Calculated properties

crystal & symmetry & method & remark & volume [Å³ per atom] \\
\hline
MnHfF6 & P-1 & HISS & doubtful & 17.4 \\